{"compound": "triclinic Ag2RbTeCl8", "space_group": "#2", "method": "r2SCAN+rVV10", "electron density-of-states effective mass [m0]": 7.1, "effective density of states for electrons at T = 300 K [cm⁻³]": 4.8e+20, "energy of the next same-spin conduction band above the lowest conduction band [eV]": 2.05, "effective mass of holes [m0]": 0.97, "effective hole mass for density of states calculations [m0]": 5.2, "300 K effective density of valence-band states N_V [cm⁻³]": 3e+20}
{"compound": "tetragonal MnNdAsO", "space_group": "#129", "method": "r2SCAN meta-GGA", "bulk modulus B [GPa]": 76}
{"compound": "monoclinic Y6As2Te3S", "space_group": "#12", "method": "r2SCAN+rVV10", "elastic stiffness C44 [GPa]": 79.2, "elastic stiffness C55 [GPa]": 42.3, "elastic stiffness C66 [GPa]": 34.1, "elastic stiffness C15 [GPa]": 20.0, "elastic stiffness C25 [GPa]": -11.9, "elastic stiffness C35 [GPa]": -9.4}
{"compound": "trigonal Ca2SrTe3", "space_group": "#164", "method": "r2SCAN+rVV10", "modulus of rigidity (G) [GPa]": 25.8, "elastic modulus (E) [GPa]": 63.6, "Poisson's ratio": 0.23, "calculated density [g/cm3]": 4.53, "inverse volume compressibility [GPa]": 39.9, "Ranganathan–Ostoja-Starzewski anisotropy index": 0.69}
{"compound": "KAcCr2O8", "space_group": "P-3m1", "method": "r2SCAN meta-GGA", "magnitude of e²qQ/h at the Cr site [MHz]": 3.44, "highest Cr NQR frequency [MHz]": 1.72, "actinium electric field gradient (V_zz) [×10²¹ V/m²]": -39.1, "Ac quadrupolar asymmetry parameter η_Q": 0.00}
{"compound": "Ti4Ru5Ga", "space_group": "P4/mmm", "system": "99Ru Mössbauer spectrum", "method": "r2SCAN meta-GGA", "mean isomer shift δ with respect to metallic ruthenium [mm/s]": -0.10}
{"compound": "triclinic Au2AgF12", "space_group": "#2", "method": "r2SCAN+rVV10", "effective hole mass for density of states calculations [m0]": 14, "300 K effective density of valence-band states N_V [cm⁻³]": 1.3e+21, "energy separation to the next valence band of the same spin [eV]": 0.13}
{"compound": "orthorhombic RuLaGe2", "space_group": "#62", "method": "r2SCAN meta-GGA", "ε′(633 nm)": 1.8, "ε″(633 nm)": 18}